First-principles data

Crystal	Space group	System	Functional	Remark	Computed E_gap [eV]
Sc₃HfPd₄	R3̄m	(112̄0) facet, 9.3 Å film	DFT-HSE06	-	0.00
Zr₂TiSi₂	P4/mbm	(100) facet, 13.6 Å film	DFT-HSE06	-	0.00
Pt₂Pd₇	P3̄1m	(112̄0) facet, 4.8 Å film	DFT-PBEsol	-	0.00
Y₂ScIrGa₃Ge₂	Amm2	-	r²SCAN+SOC	-	0.00
TiCuAgF₈	P3m1	-	DFT-PBEsol	-	0.00
Ga₄BNP₄	Cm	-	DFT-HSE06	-	1.16
MnPd₄Cu₄	I4/mmm	(110) facet, 11.1 Å film	PBEsol+DMFT	-	0.00
LaNiRuGe₂	I4̄m2	-	HISS	-	0.00
Pb₂CdSTe₂	P3̄m1	(112̄0) facet, 13.0 Å film	DFT-HSE06	doubtful: the cells may differ in a second way, such as a distortion that only some of them made, so their differences needn't come from the stated change	1.43
Ir₄SbAs₃Te₄	P1	-	LAK	-	1.03
ScSbSe	-	(110) film, about 11 Å thick (on the ordered crystal's own axes), with Y for the outermost Sc	DFT (LDA)	-	0.00
YSiTe₃	P3̄1m	atomically thin sheet, 2 layers	rVV10	-	0.80